Calculated properties

compound & space group & system & method & remark & specific surface energy [J/m²] \\
\hline
YPdAl & Pnma & (001) surface plane, 7.7 Å slab & HSE06 & doubtful: it includes the strain energy of another functional's geometry & 1.52 \\
Cs2CeCl6 & Fm-3m & (111) surface plane, 18.3 Å slab & LDA & doubtful: it includes the strain energy of another functional's geometry & 0.08 \\
SrIn2I4 & C2/m & (100) surface plane, 18.2 Å slab & WC & doubtful: it includes the strain energy of another functional's geometry & 0.04 \\
Ag8As & I4/mmm & (100) surface plane, 13.0 Å slab & PBEsol & - & 1.14 \\
WMo2Cr & F-43m & (110) surface plane, 6.5 Å slab & r2SCAN & doubtful & 3.09 \\
TiNi4 & I4/m & (110) surface plane, 4.0 Å slab & PBEsol & - & 2.87 \\
Mg3Pd2Ag3 & P-62m & (10-10) surface plane, 18.8 Å slab & PBEsol & - & 1.35 \\
Hf2N2O & C2/m & (100) surface plane, 11.1 Å slab & r2SCAN & - & 1.83 \\
Hf2RuZn & P4/mmm & (110) surface plane, 6.8 Å slab & r2SCAN & - & 1.97 \\
Cs2PbCl2Br2 & I4/mmm & (100) surface, 11.2 Å film & r2SCAN & - & 0.12 \\
chalcopyrite AgInSe2 & I-42d & (110) surface plane, 6.4 Å slab & SevenNet-0 (machine-learned potential) & - & 0.24 \\
Sc2Te3 & R-3 & (10-10) surface plane, 8.1 Å slab & vdW-DF3-opt1 & doubtful: it includes the strain energy of another functional's geometry & 0.65 \\
Zr5Al3 & I4/mcm & (101) surface plane, 7.2 Å slab & HSE06 & doubtful: it includes the strain energy of another functional's geometry & 1.80 \\
BaCu2Al & R-3m & (11-20) surface plane, 12.8 Å slab & BEEF-vdW & doubtful: it includes the strain energy of another functional's geometry & 0.87 \\
YScSe2 & R3m & (11-20) surface plane, 3.8 Å slab & r2SCAN+SOC & doubtful: it includes the strain energy of another functional's geometry & 0.83 \\
Sc4AgZn & P4/mmm & (110) surface plane, 9.2 Å slab & HSE06 & doubtful: it includes the strain energy of another functional's geometry & 1.11 \\